Computed values

Within r²SCAN+rVV10, C4H8Br2O2Zn (space group No. 14) is found to have a valence-band separation Ev1 − Ev2 of 0.00 eV.
Within r2SCAN, Gd3Ni7B2 (space group No. 194) is found to have a B0 of 143 GPa.
Within r2SCAN, CaYCu (space group No. 107) is found to have a perceptual lightness L* of 81, a CIELAB red-green coordinate a* of -3, a b* of 11 and a chroma C* of 12.
MgAsS2Br (space group No. 12) was studied in r²SCAN+rVV10, where its mean atomic volume equals 22.0 Å3/atom.
Zr3NiPd3As4 (space group Pm) was studied in r2SCAN, where its plasma energy ħω_p equals 0.97 eV, its vF,rms equals 2.15 ×10⁵ m/s, its product of resistivity and mean free path equals 121 ×10⁻¹⁶ Ω m², its minimum plasma energy ħω_p equals 0.69 eV, its largest principal plasma frequency equals 1.16 eV and its resistivity × MFP along the best axis equals 81.0 ×10⁻¹⁶ Ω m².
Zr6CrSb2 (space group No. 189) was studied in r2SCAN, where its orbital-resolved DOS at EF for Zr 4d (eV⁻¹ per Zr atom) equals 0.84, its orbital-resolved DOS at EF for Cr 3d (eV⁻¹ per Cr atom) equals 0.68, its orbital-resolved DOS at EF for Sb 5s (eV⁻¹ per Sb atom) equals 0.006 and its orbital-resolved DOS at EF for Sb 5p (eV⁻¹ per Sb atom) equals 0.087.
Within r²SCAN+U, Ba6Mn5O15 (space group No. 155) is found to have a K/μ of 2.08, a longitudinal sound velocity of 5.39 km s⁻¹, a transverse speed of sound of 2.91 km s⁻¹, an average elastic wave velocity vm of 3.25 km s⁻¹, a Debye temperature of 397 K and a minimum lattice contribution to the thermal conductivity of 1.0 W/mK.
C4H10CaN2O10 (space group No. 15) was studied in r²SCAN+rVV10 shifted to the HSE06 gap, where its refractive index n (λ → ∞) equals 1.59, its high-frequency dielectric constant equals 2.54, its refractive index at 589 nm equals 1.61, its Δn (long-wavelength limit) equals 0.136, its refractive-index anisotropy at 589 nm equals 0.144 and its Vd equals 53.